Calculated properties

NaCu3Te2 (R-3m) by r2SCAN+rVV10 → atomic volume 20.2 Å^3/atom
CrMnO6Te (P2_12_12), scheme: MBD-FI, parts: layers by HSE06 without dispersion (on r2SCAN+U+rVV10's structures) → HSE06 exfoliation energy without dispersion correction -1.0 meV/Å^2
YMg8Cu4 intermetallic (I4/mmm) by r2SCAN+rVV10 → net magnetic moment μ 0.00 μB per atom
GaTiTaO6 (P42nm) by r2SCAN+rVV10 → bulk modulus B0 241 GPa
Nd3Pd5Sn5 intermetallic (C2/m) by DFT-r2SCAN → atomic volume 21.8 Å^3/atom
Ca2O8Te3 (C2/c) by DFT-r2SCAN → density ρ 4.07 g/cm³, energy above the lowest-energy combination of other phases 16 meV/atom, atomisation energy per atom 4.48 eV/atom
hafnium iridium germanide (HfIrGe) (Pnma) by DFT-PBEsol → net magnetic moment μ 0.00 μB per atom
In3AlP4 (P-43m), Si on P's site by the study of a defect (r2SCAN, against HSE06's band edges) → defect formation energy E_f (EF at midgap, most favorable chemical potentials) 1.06 eV